Calculated properties

DFT-HSE06 predicts that InMgBr2Cl [P4/mmm] has a calculated direct gap E_g,dir of 3.562 eV and a directionally averaged hole effective mass (harmonic mean) of 0.546 mₑ.
Measurements on unstrained Ga2S3 (Cc) find a band gap of 3.2 eV. DD-r2SCANH predicts that hexagonal Ga2S3 [P61] (-2% biaxial strain in the (0001) plane) has a calculated direct gap E_g,dir of 3.501 eV.